Computed values

[r2SCAN] Mg5S3Se2 in Cm, +2.4% (001) biaxial strain, out-of-plane dimension fixed: mean distance to the closest neighbouring atom = 2.512 Å, min. Mg–1NN distance = 2.487 Å, maximum first-shell Mg–neighbour separation r_max = 2.622 Å
[HSE06] Cs3SO4H in P-43m, at the lattice parameters of Cs3SO4F: mean distance to the closest neighbouring atom = 2.151 Å, average of the 6 shortest interatomic distances from the H site = 2.989 Å
[r2SCAN] Ga5BP6 in Pmm2, at the lattice parameters of Ga5BAs6: mean distance to the closest neighbouring atom = 2.313 Å, average distance from the P site to its first coordination shell = 2.372 Å
[r2SCAN] Al4Ir5RuMo2 in I4/mmm, [100] axis strained by +1.6%, remaining dimensions unchanged: mean distance to the closest neighbouring atom = 2.594 Å, min. Al–1NN distance = 2.543 Å, maximum first-shell Al–neighbour separation r_max = 3.033 Å
[HSE06] Al4N3P in Pm, +3% biaxial strain in the (001) plane, other dimensions held: mean distance to the closest neighbouring atom = 1.977 Å, min. Al–1NN distance = 1.877 Å, maximum first-shell Al–neighbour separation r_max = 2.039 Å
[r2SCAN] SrPdAg4 in P-6m2, on the lattice of SrPdCu4: mean distance to the closest neighbouring atom = 2.625 Å, average distance from the Ag site to its first coordination shell = 2.575 Å
[r2SCAN] NbGe2 in I4/mmm, on the lattice of WGe2: mean distance to the closest neighbouring atom = 2.703 Å, average of the 10 shortest interatomic distances from the Nb site = 2.716 Å
[r2SCAN] CdCN2 (cadmium carbodiimide) in R-3m, +1% (0001) biaxial strain, out-of-plane dimension fixed: mean distance to the closest neighbouring atom = 1.519 Å, min. N–1NN distance = 1.229 Å, maximum first-shell N–neighbour separation r_max = 1.229 Å
[r2SCAN] Sn2GaCd in P4/mmm, at the lattice parameters of InGaSn2: mean distance to the closest neighbouring atom = 3.200 Å, average of the 12 shortest interatomic distances from the Cd site = 3.334 Å
[rVV10] GeBr2 in P212121: mean distance to the closest neighbouring atom = 2.831 Å, a = 6.448 Å, lattice parameter b = 6.876 Å, average distance from the Br site to its first coordination shell = 2.832 Å
[r2SCAN] Co2MoW in Cmmm, at the lattice parameters of TaMoCo2: mean distance to the closest neighbouring atom = 2.636 Å, average of the 12 shortest interatomic distances from the W site = 2.656 Å
[r2SCAN] Cu3TaS2Te2 in Cmm2, +3% uniaxial strain along [010], other dimensions held: mean distance to the closest neighbouring atom = 2.402 Å, min. S–1NN distance = 2.304 Å, maximum first-shell S–neighbour separation r_max = 2.378 Å
[r2SCAN] In3AlSb3As in Cm, -1.5% uniaxial strain along [100], other dimensions held: mean distance to the closest neighbouring atom = 2.615 Å, min. As–1NN distance = 2.470 Å, maximum first-shell As–neighbour separation r_max = 2.667 Å
[PBEsol] Hf2BSe in R3m, at the lattice parameters of Hf2CSe: mean distance to the closest neighbouring atom = 2.407 Å, average of the 6 shortest interatomic distances from the B site = 2.316 Å
[HSE06] MoKCs2Br6 in Fm-3m, at the lattice parameters of Cs2KMoCl6: mean distance to the closest neighbouring atom = 2.844 Å, average distance from the Br site to its first coordination shell = 2.542 Å
[r2SCAN] Rh7Ga in Fm-3m, +2.4% uniaxial strain along [001], other dimensions held: mean distance to the closest neighbouring atom = 2.686 Å, min. Rh–1NN distance = 2.686 Å, maximum first-shell Rh–neighbour separation r_max = 2.719 Å
[r2SCAN+rVV10] SnZr2S6 in C2/m, at the lattice parameters of Zr2TiS6: mean distance to the closest neighbouring atom = 2.520 Å, average of the 6 shortest interatomic distances from the Sn site = 2.555 Å
[r2SCAN+rVV10] SnI2 (stannous iodide) in R-3m, at the lattice parameters of PbI2: mean distance to the closest neighbouring atom = 3.207 Å, average of the 6 shortest interatomic distances from the Sn site = 3.207 Å
[HSE06] AcLuS3 in Cmcm, on the lattice of AcLuSe3: mean distance to the closest neighbouring atom = 2.824 Å, average of the 2 shortest interatomic distances from the S site = 2.793 Å
[HSE06] CsRbK2ZnSb2 in R3m, on the lattice of CsRbK2ZnAs2: mean distance to the closest neighbouring atom = 3.071 Å, average distance from the Sb site to its first coordination shell = 2.424 Å
[r2SCAN] Cd2MgPClI2 in Pm, at the lattice parameters of MgCd2AsClI2: mean distance to the closest neighbouring atom = 2.596 Å, average of the 4 shortest interatomic distances from the P site = 2.485 Å
[r2SCAN] Cu4HgO5 in I4/m: mean distance to the closest neighbouring atom = 2.004 Å, average of the 6 shortest interatomic distances from the Cu site = 2.160 Å
[r2SCAN] Ag3Li in Pm-3m, at the lattice parameters of PtAg3: mean distance to the closest neighbouring atom = 2.865 Å, average of the 12 shortest interatomic distances from the Li site = 2.865 Å
[HSE06] MgTa2O6 in P42/mnm, +1.6% uniaxial strain along [110], other dimensions held: mean distance to the closest neighbouring atom = 1.990 Å, min. Mg–1NN distance = 2.083 Å, maximum first-shell Mg–neighbour separation r_max = 2.140 Å
[r2SCAN] AlTi6Sb2 in P-62m, at the lattice parameters of Ti6SnSb2: mean distance to the closest neighbouring atom = 2.706 Å, average of the 9 shortest interatomic distances from the Al site = 2.652 Å
[r2SCAN] WMo3N2 in Pmm2, [001] axis strained by +2%, remaining dimensions unchanged: mean distance to the closest neighbouring atom = 2.123 Å, min. N–1NN distance = 2.111 Å, maximum first-shell N–neighbour separation r_max = 2.274 Å
[r2SCAN] Li3BrICl in Cc, +1.5% (100) biaxial strain, out-of-plane dimension fixed: mean distance to the closest neighbouring atom = 2.492 Å, min. Li–1NN distance = 2.389 Å, maximum first-shell Li–neighbour separation r_max = 2.795 Å
[r2SCAN] SnSc4O8 in C2/m, at the lattice parameters of Ga4SnO8: mean distance to the closest neighbouring atom = 1.987 Å, average distance from the Sc site to its first coordination shell = 2.063 Å
[r2SCAN] CuRuZrSc in F-43m, at the lattice parameters of ScZrRuIr: mean distance to the closest neighbouring atom = 2.804 Å, average of the 8 shortest interatomic distances from the Cu site = 2.804 Å
[HSE06+D3] SnHfS4 in P3m1, [1-100] axis strained by +4.5%, remaining dimensions unchanged: mean distance to the closest neighbouring atom = 2.548 Å, min. S–1NN distance = 2.542 Å, maximum first-shell S–neighbour separation r_max = 2.620 Å
[PBEsol] Ac4N2Se3 in C2/m, at the lattice parameters of Ac4N2S3: mean distance to the closest neighbouring atom = 2.585 Å, average distance from the Se site to its first coordination shell = 3.124 Å
[r2SCAN] ZrHfY4N6 in C2/m, -3.6% (001) biaxial strain, out-of-plane dimension fixed: mean distance to the closest neighbouring atom = 2.278 Å, min. N–1NN distance = 2.231 Å, maximum first-shell N–neighbour separation r_max = 2.410 Å